Calculated properties

KPbTaSe4 (space group P21/m) by r2SCAN+rVV10 → average Bader volume of K 22.1 Å^3, average Bader volume of Pb 25.9 Å^3, average Bader volume of Ta 15.7 Å^3, average Bader volume of Se 38.0 Å^3
In3Ir2Zr2Y (space group Amm2) by r²SCAN → average Bader volume of Y 14.7 Å^3, average Bader volume of Zr 14.5 Å^3, average Bader volume of Ir 25.5 Å^3, average Bader volume of In 24.5 Å^3
Fe4PrB4 (space group P4_2/n) by r²SCAN → average Bader volume of Pr 17.9 Å^3, average Bader volume of Fe 10.5 Å^3, average Bader volume of B 9.7 Å^3
cordierite (Al4Mg2Si5O18) by r²SCAN → average Bader volume of Mg 4.8 Å^3, average Bader volume of Al 3.5 Å^3, average Bader volume of Si 2.7 Å^3, average Bader volume of O 17.5 Å^3
Sn3Ni12Ti (space group P4/mmm) by r²SCAN → average Bader volume of Ti 8.9 Å^3, average Bader volume of Ni 11.9 Å^3, average Bader volume of Sn 14.7 Å^3
MnSr5S6 (space group C2/m) by r2SCAN+rVV10 → average Bader volume of Sr 18.5 Å^3, average Bader volume of Mn 13.8 Å^3, average Bader volume of S 33.4 Å^3
Pd3Cu (space group Imm2) by r²SCAN → average Bader volume of Pd 15.1 Å^3, average Bader volume of Cu 11.4 Å^3
Ti4MoC4 (space group I4/m) by r²SCAN → average Bader volume of Ti 8.7 Å^3, average Bader volume of Mo 16.9 Å^3, average Bader volume of C 12.2 Å^3
Li3Fr2At5 (space group C2/m) by r2SCAN+rVV10 → average Bader volume of Fr 45.6 Å^3, average Bader volume of Li 4.4 Å^3, average Bader volume of At 62.8 Å^3
C12H8CdN10S2 (space group Aea2) by r2SCAN+rVV10 → average Bader volume of Cd 14.9 Å^3, average Bader volume of C 9.7 Å^3, average Bader volume of N 15.0 Å^3, average Bader volume of H 5.9 Å^3, average Bader volume of S 33.2 Å^3
skutterudite Os4LaSb12 by r²SCAN → average Bader volume of La 23.6 Å^3, average Bader volume of Os 21.7 Å^3, average Bader volume of Sb 25.0 Å^3
NiLaSb2 (space group P4/nmm) by r²SCAN → average Bader volume of La 22.7 Å^3, average Bader volume of Ni 14.7 Å^3, average Bader volume of Sb 30.6 Å^3
Hf5SnSb2 (space group I4/mcm) by r²SCAN → average Bader volume of Hf 17.6 Å^3, average Bader volume of Sn 25.8 Å^3, average Bader volume of Sb 29.1 Å^3
Nb5B2P (space group I4/mcm) by r²SCAN → average Bader volume of Nb 14.2 Å^3, average Bader volume of B 11.1 Å^3, average Bader volume of P 17.9 Å^3
Pt6Ni3V (space group P2_1/m) by r²SCAN → average Bader volume of V 9.1 Å^3, average Bader volume of Ni 10.1 Å^3, average Bader volume of Pt 16.5 Å^3
Al3CrSc3Ge2 (space group P-62m) by r²SCAN → average Bader volume of Sc 11.8 Å^3, average Bader volume of Cr 21.9 Å^3, average Bader volume of Al 14.1 Å^3, average Bader volume of Ge 29.5 Å^3
SrPdSn2 (space group Cmcm) by r²SCAN → average Bader volume of Sr 20.5 Å^3, average Bader volume of Pd 24.8 Å^3, average Bader volume of Sn 30.0 Å^3
YMgCu10 (space group Pmmm) by r²SCAN → average Bader volume of Y 15.1 Å^3, average Bader volume of Mg 6.7 Å^3, average Bader volume of Cu 14.7 Å^3
Rh6MoSc (space group P4/mmm) by r²SCAN → average Bader volume of Sc 9.2 Å^3, average Bader volume of Mo 12.5 Å^3, average Bader volume of Rh 15.5 Å^3
Hf3Ti2Al (space group Cmmm) by r²SCAN → average Bader volume of Hf 21.4 Å^3, average Bader volume of Ti 15.4 Å^3, average Bader volume of Al 22.8 Å^3
NiTa3B3 (space group Cmcm) by r²SCAN → average Bader volume of Ta 12.6 Å^3, average Bader volume of Ni 11.2 Å^3, average Bader volume of B 9.5 Å^3
InAg2TlCl6 (space group R3) by r2SCAN+rVV10 → average Bader volume of Tl 30.9 Å^3, average Bader volume of Ag 19.6 Å^3, average Bader volume of In 13.7 Å^3, average Bader volume of Cl 28.8 Å^3
SnPuNa2Cl8 (space group P2/m) by r2SCAN+U → average Bader volume of Na 9.4 Å^3, average Bader volume of Pu 20.9 Å^3, average Bader volume of Sn 17.1 Å^3, average Bader volume of Cl 34.6 Å^3
nickel titanium trioxide (space group P1) by r2SCAN+U → average Bader volume of Ni 8.8 Å^3, average Bader volume of Ti 6.9 Å^3, average Bader volume of O 11.7 Å^3